Computed values

Q: What does PBEsol give for a 2D sheet of chromium oxybromide (CrOBr) (ε_biax = -1.5% in plane)?
A: The ionization potential is 5.0 eV.

Q: What does PBE+SOC give for a 2D sheet of lead(II) sulfide (PbS)?
A: The ionization potential is 4.5 eV.

Q: What does PBE+D3 give for a sheet of ZnGa2Se4?
A: The ionization potential is 4.7 eV.

Q: What does LDA give for a 2D sheet of molybdenum disulphide (MoS2)?
A: The ionization potential is 6.0 eV.

Task: estimate the r²SCAN result for a 2D sheet of tungsten telluride (WTe2) (ε_biax = +1% in plane).
Answer: ionization potential 4.9 eV

Task: estimate the r²SCAN result for a sheet of GeSe.
Answer: ionization potential 4.3 eV

Task: estimate the RPBE result for a 2D sheet of NiRuCl6 (ε_biax = -0.5% in plane).
Answer: ionization potential 6.2 eV

Q: What does LDA give for a 2D sheet of ordered WS1.5Se0.5 (remark: doubtful)?
A: The ionization potential is 5.6 eV.

Q: What does LDA give for a sheet of AuHO2 (+1.5% uniaxial strain along a shortest lattice vector) (remark: doubtful)?
A: The ionization potential is 6.2 eV.

Task: estimate the LDA result for a 2D sheet of lithium tetraiodogallate (LiGaI4).
Answer: ionization potential 6.1 eV

Q: What does PBEsol give for a 2D sheet of BiSbTe3 (ε_biax = +2.4% in plane)?
A: The ionization potential is 5.3 eV.

Q: What does HSEsol give for a 2D sheet of gold monobromide (AuBr) (in-plane uniaxial ε = +1.5%, ⊥ shortest lattice translation)?
A: The ionization potential is 6.1 eV.